| Crystal | Symmetry | Theory | Remark | ΔE_mix vs. Immm La₃Zn₂Sn₂ and Immm La₃Cd₂Sn₂ [meV atom⁻¹] |
|---|---|---|---|---|
| La3ZnCdSn2 | Imm2 | DFT (PBEsol) | doubtful: the cell and its end members may not have kept one structure | 2.919 |